First-principles data

r²SCAN predicts that an O atom (neighbours Ga at 1.96 Å (which has 5 O), Zn at 1.96 Å (4 O), In at 2.17 Å (5 O), In at 2.22 Å (5 O); 2.54 Å from the defect) at interstitial H (charge -1; as H on metal; nearest metals In at 1.9 Å, In at 2.0 Å, Zn at 2.2 Å, Ga at 3.2 Å and Zn at 3.3 Å) in low-density amorphous structure of InGaZnO₄ at 5.53 grams per cubic centimetre (remark: not checked against measurements; a learned potential made the glass; usually not the lowest form at this charge; without the cell's charged background, about 0.2 eV higher per unit of positive charge; with the core hole its sign may differ) has an O 1s binding energy shift without final-state effects, relative to the O average in the defect-free film of -0.12 eV and an O 1s binding energy shift in the initial-state approximation, relative to the same atom without the defect of -0.54 eV.